Within rev-vdW-DF2, an ordered monolayer of the phosphonic acid C6H7O3P (R-PO(OH)2 → RPO3H* + ½ H2, R = phenyl) on bare CoSi2(111), ending in a Si-Co-Si trilayer (remark: not checked against measurements; a small difference, which magnifies errors; at one density or more, a proton has passed between the heads, so the equation gives their average form; at one density or more, includes a rearrangement of the surface) is found to have a ΔE_rxn per additional molecule for a coverage change from 3.28 to 4.10 nm⁻² (exothermic if negative) of -3.0 eV.

An ordered monolayer of the thiol C7H8S (R-SH → RS* + H*, R = benzyl, H* on a surface anion) on (-111) face of bare monoclinic ZrO2 was studied in BEEF-vdW on rev-vdW-DF2 geometries (remark: not checked against measurements; a small difference, which magnifies errors; at one density or more, protons moved, so the layer isn't quite the equation's product), where its ΔE_rxn per additional molecule for a coverage change from 2.25 to 4.51 nm⁻² (exothermic if negative) equals -0.6 eV.